crystal & system & theory & remark & result \\
\hline
the reaction BH* → B* + H* on Rh(111) & - & rev-vdW-DF2 & - & TS B···H distance (bond cleavage) 1.91 Å; absolute value of the transition-state imaginary frequency, frozen slab 449 cm-1; q_ads(TS), net Bader charge 0.33 e; ZPE correction to the forward barrier -0.06 eV \\
proton bound to O at the 180° domain wall on (100) in tetragonal PbTiO3 & SrTiO3-clamped a and b axes, net charge +1 on the defect, crystal coordinates (0.5, 0.5, 0) in the non-polar parent cell, defect density on the wall 1 per 65 Å², wall moving as a whole flat front & PBEsol on r2SCAN+rVV10 geometries & not checked against measurements & energy barrier for moving the defect-free domain wall over the same wall area 0.317 eV \\